DFT results

According to PBEsol on HSE06 geometries, the F–Si complex (F_O–Si_Hf) in monoclinic HfO2 in P21/c (charge 0, spin 1/2, on the O site with 3 Hf at a mean 2.08 Å, about C1 symmetry, nucleus: O with 1 Si at 1.68 Å and 2 Hf at 2.10 to 2.18 Å, 1.68 Å from the atom with the most spin) has an isotropic hyperfine parameter a for ¹⁷O of -45.2 MHz, an electron–nuclear dipolar coupling constant T for ¹⁷O (A∥ = A_iso + 2T) of -7.54 MHz, an electric quadrupole interaction constant eQV_zz/h of O-17 of -2.87 MHz and a ∫(ρ↑ − ρ↓) dV over the atom's Voronoi cell of 0.050 electrons.